Computed values

Within transition-state theory on HSE06-D3(BJ)//r²SCAN+rVV10 with a ωB97M-V cluster correction, the etch step (*Ge)(*Si)GeCl2 + H(g) → (*Ge)GeHCl2 + *Si• (H• breaking the Ge-Si back bond, from the Ge side; once the site has reacted with 1 Cl2) on Si0.5Ge0.5(100)-(2×1):Cl (one Cl per dimer atom) (at a site with one Ge that starts bonded to Cl at 2.18, Cl at 2.27, Si at 2.44 and Ge at 2.52 Å, whose 2.44 Å bond breaks, 1.22 nm² cell) (remark: r2SCAN+rVV10 missed its lab check on barriers; a lower path may exist; for an etchant aimed at that atom, though a free one may go elsewhere; includes the strain of a crowded layer; one random arrangement of the alloy; semilocal DFT tends to lower or remove radicals' barriers) is found to have a log10 of the forward rate per vacant site (s⁻¹) from the gas at a reactant partial pressure of 1 Torr and 25 °C of 1.9, a log10 of the forward rate per vacant site (s⁻¹) from the gas at a reactant partial pressure of 1 Torr and 250 °C of 3.5 and a log10 of the forward rate per vacant site (s⁻¹) from the gas at a reactant partial pressure of 1 Torr and 600 °C of 4.3. The etch step (*Si)(*SiH)Si(OH)2 + HF(g) → (*Si)SiF(OH)2 + *SiH2 (HF breaking the Si-Si chain bond; once the site has reacted with 1 H2O) on Si(110), with one H on each top Si atom (1.25 nm² cell) was studied in transition-state theory on RPBE//r²SCAN+rVV10 (remark: r2SCAN+rVV10 missed its lab check on barriers), where its log10 of the forward rate per vacant site (s⁻¹) from the gas at a reactant partial pressure of 1 Torr and 25 °C equals -20.2, its log10 of the forward rate per vacant site (s⁻¹) from the gas at a reactant partial pressure of 1 Torr and 250 °C equals -10.4, its log10 of the forward rate per vacant site (s⁻¹) from the gas at a reactant partial pressure of 1 Torr and 600 °C equals -5.0, its decadic logarithm of the barrier-crossing rate constant in s⁻¹ from the adsorbed state at 25 °C equals -14.2 and its decadic logarithm of the barrier-crossing rate constant in s⁻¹ from the adsorbed state at 250 °C equals -2.7. The reaction N-Zr(NH2)(NMe2)2* + NH3 → N-Zr(NH2)2(NMe2)* + HNMe2 (co-reactant's ligand exchange; following N-H* + Zr(NMe2)4 → N-Zr(NMe2)3* + HNMe2 and then N-Zr(NMe2)3* + NH3 → N-Zr(NH2)(NMe2)2* + HNMe2; the grafted Zr is bonded to one NH and one NH2 of the surface) on (0001) face of β-Si3N4 bearing 6.0 NH2 and 6.0 NH per 100 Å² (lateral cell size 1.50 nm²) was studied in transition-state theory on HSE06-D3(BJ)//r²SCAN+rVV10 with a CCSD(T) cluster correction (remark: r2SCAN+rVV10 missed its lab check on barriers; the products lie above the transition state), where its log10 of the gas-surface reaction rate per available site (s⁻¹) at a reactant partial pressure of 1 Torr and 100 °C equals -2.8, its log10 of the gas-surface reaction rate per available site (s⁻¹) at a reactant partial pressure of 1 Torr and 200 °C equals -1.7, its log10 of the gas-surface reaction rate per available site (s⁻¹) at a reactant partial pressure of 1 Torr and 300 °C equals -1.0, its log10 of the gas-surface reaction rate per available site (s⁻¹) at a reactant partial pressure of 1 Torr and 400 °C equals -0.4, its decadic logarithm of the unimolecular rate constant (s⁻¹) for reaction of the adsorbed complex at 100 °C equals 1.8 and its decadic logarithm of the unimolecular rate constant (s⁻¹) for reaction of the adsorbed complex at 200 °C equals 4.2. The reaction PCl3(g) → PCl2* + Cl* (dissociative adsorption) at two bonded surface atoms (bare Ge and bare Ge) on H-terminated Ge(110) except at the reaction site (lateral cell area of 1.36 nm²) was studied in transition-state theory on HSE06-D3(BJ)//r²SCAN+rVV10 with a ωB97M-V cluster correction (remark: r2SCAN+rVV10 missed its lab check on barriers; a lower path may exist), where its log10 of the rate in s⁻¹ per unoccupied site for gas-phase reactant at 1 Torr crossing the barrier at 300 °C equals 0.0, its log10 of the rate in s⁻¹ per unoccupied site for gas-phase reactant at 1 Torr crossing the barrier at 400 °C equals 0.2, its log10 of the rate in s⁻¹ per unoccupied site for gas-phase reactant at 1 Torr crossing the barrier at 500 °C equals 0.4, its log k (base 10, s⁻¹) referenced to the adsorbed state, T = 300 °C equals 7.2, its log k (base 10, s⁻¹) referenced to the adsorbed state, T = 400 °C equals 8.1 and its log k (base 10, s⁻¹) referenced to the adsorbed state, T = 500 °C equals 8.7. The reaction O-H* + ReF6 → O-ReF5* + HF (first ligand exchange) on α-cristobalite SiO2(101) with 4.9 Q3 silanols (single Si-OH) per nm² (lateral cell area of 1.63 nm²) was studied in transition-state theory on rev-vdW-DF2//r²SCAN+rVV10 (remark: r2SCAN+rVV10 missed its lab check on barriers), where its log10 of the rate in s⁻¹ per unoccupied site for gas-phase reactant at 1 Torr crossing the barrier at 100 °C equals -5.4, its log10 of the rate in s⁻¹ per unoccupied site for gas-phase reactant at 1 Torr crossing the barrier at 200 °C equals -4.3, its log10 of the rate in s⁻¹ per unoccupied site for gas-phase reactant at 1 Torr crossing the barrier at 300 °C equals -3.6, its log10 of the rate in s⁻¹ per unoccupied site for gas-phase reactant at 1 Torr crossing the barrier at 400 °C equals -3.1, its log k (base 10, s⁻¹) referenced to the adsorbed state, T = 100 °C equals 2.8 and its log k (base 10, s⁻¹) referenced to the adsorbed state, T = 200 °C equals 4.5. The reaction O-H* + BCl3 → O-BCl2* + HCl (first ligand exchange) on α-Al2O3(0001) after chlorination, with 5.1 terminal Cl/nm² and 5.1 bridging OH/nm² (lateral cell size 1.37 nm²) was studied in transition-state theory on r²SCAN+rVV10 (remark: this method missed its lab check on barriers), where its log10 of the gas-surface reaction rate per available site (s⁻¹) at a reactant partial pressure of 1 Torr and 100 °C equals -18.8, its log10 of the gas-surface reaction rate per available site (s⁻¹) at a reactant partial pressure of 1 Torr and 200 °C equals -14.2, its log10 of the gas-surface reaction rate per available site (s⁻¹) at a reactant partial pressure of 1 Torr and 300 °C equals -11.1, its log10 of the gas-surface reaction rate per available site (s⁻¹) at a reactant partial pressure of 1 Torr and 400 °C equals -8.9, its decadic logarithm of the unimolecular rate constant (s⁻¹) for reaction of the adsorbed complex at 100 °C equals -10.6 and its decadic logarithm of the unimolecular rate constant (s⁻¹) for reaction of the adsorbed complex at 200 °C equals -5.5. Within transition-state theory on r²SCAN+rVV10, the etch step *Ga + *OH + HBr(g) → *Ga-Br + H2O(g) (HBr turning OH into H2O) on GaN(0001) (0.75 ML OH + 0.25 ML H2O, occupying all Ga top sites) (A = 1.05 nm² per surface cell) (remark: not checked against measurements; a higher saddle may lie on the way; other bonds change too; the polar slab has an unscreened field; the products lie above the transition state; the saddle covers only a later part of the step; the saddle may be that of another motion; the surface is metastable, as it has a lower form) is found to have a base-10 logarithm of the forward rate per unoccupied site in s⁻¹, from the gas at 1 Torr, 600 °C of 4.2, a log10(k/s⁻¹) from the start of the reaction path at 25 °C of 7.7, a log10(k/s⁻¹) from the start of the reaction path at 250 °C of 9.6 and a log10(k/s⁻¹) from the start of the reaction path at 600 °C of 10.7. The etch step (*C)3Si(OH) + H2O(g) → (*C)2Si(OH)2 + *CH (H2O breaking the Si-C back bond) on (0001) face of 4H-SiC with one hydrogen atom bonded to every surface silicon atom (0.98 nm² slab model) was studied in transition-state theory on r²SCAN+rVV10 (remark: this method missed its lab check on barriers; on the hexagonally stacked one of this polytype's two terraces), where its log10 of the forward rate per vacant site (s⁻¹) from the gas at a reactant partial pressure of 1 Torr and 25 °C equals -43.5, its log10 of the forward rate per vacant site (s⁻¹) from the gas at a reactant partial pressure of 1 Torr and 250 °C equals -24.2, its log10 of the forward rate per vacant site (s⁻¹) from the gas at a reactant partial pressure of 1 Torr and 600 °C equals -13.9, its decadic logarithm of the barrier-crossing rate constant in s⁻¹ from the adsorbed state at 25 °C equals -40.2, its decadic logarithm of the barrier-crossing rate constant in s⁻¹ from the adsorbed state at 250 °C equals -18.6 and its decadic logarithm of the barrier-crossing rate constant in s⁻¹ from the adsorbed state at 600 °C equals -7.1. The reaction H2 → H* + H* (dissociative adsorption) on bare InAs(110) facet (lateral cell area of 1.57 nm²) was studied in transition-state theory on rev-vdW-DF2//r²SCAN+rVV10 (remark: r2SCAN+rVV10 missed its lab check on barriers), where its log10 of the rate in s⁻¹ per unoccupied site for gas-phase reactant at 1 Torr crossing the barrier at 100 °C equals -14.9, its log10 of the rate in s⁻¹ per unoccupied site for gas-phase reactant at 1 Torr crossing the barrier at 200 °C equals -10.9, its log10 of the rate in s⁻¹ per unoccupied site for gas-phase reactant at 1 Torr crossing the barrier at 300 °C equals -8.3 and its log10 of the rate in s⁻¹ per unoccupied site for gas-phase reactant at 1 Torr crossing the barrier at 400 °C equals -6.4. Within transition-state theory on HSE06-D3(BJ)//r²SCAN+rVV10, the reaction W(CO)6 → W(CO)5* + CO (neutral ligand's displacement) on hydroxylated HfO2 (monoclinic) (-111), 2.3 terminal + 2.3 bridging OH/nm^2 (lateral cell area of 1.31 nm²) (remark: not checked against measurements; the barrier may be largely the molecule's release from another site) is found to have a log10 of the rate in s⁻¹ per unoccupied site for gas-phase reactant at 1 Torr crossing the barrier at 100 °C of -5.9, a log10 of the rate in s⁻¹ per unoccupied site for gas-phase reactant at 1 Torr crossing the barrier at 200 °C of -4.7, a log10 of the rate in s⁻¹ per unoccupied site for gas-phase reactant at 1 Torr crossing the barrier at 300 °C of -3.8 and a log10 of the rate in s⁻¹ per unoccupied site for gas-phase reactant at 1 Torr crossing the barrier at 400 °C of -3.2. Within transition-state theory on ωB97M-V//r²SCAN+rVV10 with a CCSD(T) cluster correction, the reaction H2O(g) → OH* + H* (dissociative adsorption) at the two atoms of one dimer (bare C and bare C) on diamond(001)-2×1 with the rest of the surface covered by H (lateral cell area of 1.01 nm²) (remark: r2SCAN+rVV10 missed its lab check on barriers) is found to have a log10 of the rate in s⁻¹ per unoccupied site for gas-phase reactant at 1 Torr crossing the barrier at 700 °C of -2.6, a log10 of the rate in s⁻¹ per unoccupied site for gas-phase reactant at 1 Torr crossing the barrier at 900 °C of -1.7 and a log10 of the rate in s⁻¹ per unoccupied site for gas-phase reactant at 1 Torr crossing the barrier at 1100 °C of -1.0. The ligand transfer F* + TiCl4 → Cl* + TiFCl3, which hands Cl to a top Sn atom (originally bonded to 6 F; already with 1 Cl in place of as many F) on SnF4(001) (1.65 nm² cell) was studied in transition-state theory on RPBE//r²SCAN+rVV10 (remark: r2SCAN+rVV10 missed its lab check on barriers; a lower path may exist; the saddle may be that of another motion), where its base-10 logarithm of the forward rate per unoccupied site in s⁻¹, from the gas at 1 Torr, 150 °C equals -12.8, its base-10 logarithm of the forward rate per unoccupied site in s⁻¹, from the gas at 1 Torr, 250 °C equals -10.5 and its base-10 logarithm of the forward rate per unoccupied site in s⁻¹, from the gas at 1 Torr, 350 °C equals -8.8.